First-principles data

crystal	system	theory	remark	result
zinc-blende ZnS(110), with one H2S for each top Zn, a third of them split into SH and H	band of the scissor of SH2 bonded to Zn (2 modes per cell) at the reacting site after the step S-H* + HfCl4 → S-HfCl3* + HCl, 1.2 nm² cell	rev-vdW-DF2	not checked against measurements; the product may have lower forms	infrared intensity (per cell, field normal to the surface) 0.5 km/mol
α-cristobalite SiO2(101) slab bearing 4.9 single silanols (≡Si-OH) per square nanometer of surface	band of the wag of CH2 bonded to two C (mixed with the bend of CH bonded to two C and Ir; C-C stretch of CH2 bonded to two C; the higher in wavenumber of 2 such; one mode per cell) at the reacting site after the step O-H* + Ir(MeCp)(chd) → O-Ir(chd)* + MeCpH (chd = 1,3-cyclohexadiene), 1.6 nm² surface cell	r²SCAN+rVV10	not checked against measurements; the product may have lower forms	infrared intensity (per cell, field normal to the surface) 0.6 km/mol
amorphous InGaZnO4 with 6.9 OH per nm²	band of the Hf-Cl stretch of Cl bonded to Hf (one mode per cell) at the reacting site after the step O-H* + O-HfCl3* → (O)2HfCl2* + HCl (earlier: HfCl4 binds at O-H and loses Cl as HCl), 1.2 nm² cell	rev-vdW-DF2	not checked against measurements; one small patch, and a learned potential made the glass; the product may have lower forms; less sure, as it couples to atoms that were held	infrared intensity (per cell, field normal to the surface) 2.6 km/mol
β-Si3N4(0001) with 6.0 NH2 and 6.0 NH per nm²	band of the antisymmetric N-H stretch of weakly hydrogen-bonded NH2 bonded to Si (5 modes per cell) at the reacting site before the step N-MoF5* + N2H4 → N-MoF4(NHNH2)* + HF (earlier: MoF6 binds at N-H and loses F as HF; one surface proton had also moved), 1.5 nm² cell	r²SCAN+rVV10	not checked against measurements	infrared intensity (per cell, field normal to the surface) 14 km/mol
clean Si(001)-2×1	band of the rock of CH3 bonded to Ge (mixed with the scissor of GeH2 bonded to C and Si; the lower in wavenumber of 2 such; one mode per cell) at the reacting site after the step GeH3CH3(g) → GeH2CH3* + H* (at the two atoms of one dimer (bare Si and bare Si)), 2.4 nm² cell	r²SCAN+rVV10	not checked against measurements; the product may have lower forms	infrared intensity (per cell, field normal to the surface) 57 km/mol
Ge(100)-(2×1), with one OH and one H on each dimer, and every OH on the same side of the row	band of the Ge-O stretch of OH bonded to Ge (4 modes per cell) at the reacting site before the step O-H* + SiMe3(NMe2) → O-SiMe3* + HNMe2, 1.3 nm² cell	rev-vdW-DF2	not checked against measurements	infrared intensity (per cell, field normal to the surface) 90 km/mol
hydroxylated m-ZrO2(-111) surface at a bridging OH coverage of 4.5 nm⁻²	band of the Zr-O stretch of O bonded to Hf and Zr (mixed with the antisymmetric Zr-O stretch of O bonded to Hf and three Zr; one mode per cell) at the reacting site after the step O-HfCl3* + H2O → O-HfCl2(OH)* + HCl (earlier: HfCl4 binds at O-H and loses Cl as HCl), 1.3 nm² surface cell	DFT (PBEsol)	not checked against measurements; the product may have lower forms; less sure, as it couples to atoms that were held; rough, from few k-points	infrared intensity (per cell, summed over both in-plane directions) 310 km/mol
amorphous Al2O3 with 7.2 OH/nm²	band of the O-H stretch of OH bonded to two Al (the higher in wavenumber of 2 such; one mode per cell), 1.1 nm² surface cell	DFT (PBEsol)	not checked against measurements; one small patch, and a learned potential made the glass	infrared intensity (per cell, field normal to the surface) 31 km/mol